First-principles data

1. SrRhNiGa2 intermetallic (I-4m2): PET-OMat-S (machine-learned potential) C44 41.74 GPa, VRH Poisson's ratio 0.296, longitudinal acoustic velocity (polycrystalline average) 4.082 km/s, transverse elastic wave velocity in the polycrystal 2.196 km/s, elastic Debye temperature θD 273.2 K
2. TaPt2 intermetallic (Immm), at 12 GPa: r2SCAN meta-GGA (remark: without LO-TO splitting) highest Γ-point phonon frequency 186 1/cm
3. nickel cobalt oxide (NiCoO2) (R-3m), biaxial ε∥ = +3.6%, (0001) plane: r2SCAN meta-GGA calculated band-gap energy 0.00 eV
4. MgYPd2 intermetallic (P4/mmm): HSE06 hybrid DFT calculated band-gap energy 0.00 eV
5. Ga2GeTe (I-42d), +1% biaxial strain in the (001) plane: r2SCAN meta-GGA strain perpendicular to the (001) plane -0.851 %
6. Ba2NiHg intermetallic (R3m): DFT (PBEsol) ΔEf -0.20 eV/atom
7. MoPt intermetallic (Amm2): AM05 DOS near EF (about ±0.2 eV) 0.709 states/eV per atom
8. Ga2 In3 P4 Sb1 (Cm): DFT (PBEsol) average volume per atom 24.8 A^3/atom